DFT results

| Crystal | Symmetry | System | Method | Remark | Result |
|---|---|---|---|---|---|
| Li2MnCl4 | Cmmm | - | GGA-PBE | doubtful | hole mass (harmonic mean over directions) 1.964 m_e |
| La5YO9 | R3 | - | GGA-PBEsol | doubtful | hole mass (harmonic mean over directions) 1.971 m_e |
| Cd3Zn2S3Se2 | R3m | -3% uniaxial strain along [1-100] | mBJ | - | hole mass (harmonic mean over directions) 0.492 m_e |
| Zr3Si3N8 | P-6 | - | GGA-PBEsol | doubtful | hole mass (harmonic mean over directions) 3.347 m_e |
| cadmium(II) chloride | - | 2D sheet | GGA-PBEsol | doubtful | hole mass (harmonic mean over directions) 1.048 m_e |
| Li2SbNbO6 | R-3 | - | r²SCAN | - | hole mass (harmonic mean over directions) 2.125 m_e |
| Mg7S6Se | Imm2 | - | DFT-LDA | - | hole mass (harmonic mean over directions) 0.731 m_e |
| Ca2LaNbO6 | Fm-3m | - | optB88-vdW | doubtful | hole mass (harmonic mean over directions) 0.758 m_e |
| ScInSiGeO7 | P1 | biaxially strained by +1.2% in the (001) plane | GGA-PBEsol | - | hole mass (harmonic mean over directions) 2.098 m_e; energy relative to the unstrained cell 2.282 meV/atom; mean in-plane stress, positive in tension 2.443 GPa |
| weberite-type Y3TaO7 | C2221 | -1% strain applied along the [010] axis | optB88-vdW | - | hole mass (harmonic mean over directions) 1.907 m_e |
| ScGe2SbTe5 | P3m1 | - | GGA-PBE | - | hole mass (harmonic mean over directions) 0.132 m_e |
| Ga2B2N3As | Pmm2 | - | rVV10 | - | hole mass (harmonic mean over directions) 1.512 m_e |